First-principles data

Crystal; Symmetry; System; Method; Remark; Result
a-SiO₂ with 4.1 surface OH sites per nm²; -; band of the antisymmetric deformation of CH3 bonded to N (3 modes per cell) at the reacting site before the step O-H* + (O)2Hf(C5H5)(NMe2)* → (O)3Hf(C5H5)* + HNMe2 (earlier: HfCp(NMe2)3 binds at O-H and loses NMe2 as HNMe2, then the grafted group loses NMe2 as HNMe2 to another O-H), 1.5 nm² surface cell; rev-vdW-DF2; "such values missed their lab check in r2SCAN+rVV10; one small patch, and a learned potential made the glass"; harmonic band position averaged over modes with intensities as weights 1443 cm⁻¹
ordered Hf₀.₅Zr₀.₅O₂; Pc, #7; pair made of the H interstitial and a Mg dopant on a Hf site (Hᵢ–Mg_Hf), polar orthorhombic phase, Hf and Zr in alternate (001) planes, charge 0, spin 1/2, about C1 symmetry, nucleus: O with 1 Hf at 2.00 Å, 1 Zr at 2.10 Å and 1 Mg at 2.13 Å, 2.65 Å from the atom with the most spin; DD-PBE0 on HSE06 geometries; this charge is never the stable one; "¹⁷O A_iso -8.67 MHz; anisotropic ¹⁷O hyperfine coupling constant b (A∥ = a + 2b) -8.82 MHz; ¹⁷O NQCC -0.94 MHz; N↑ − N↓ in the atom's Voronoi cell 0.050 electrons"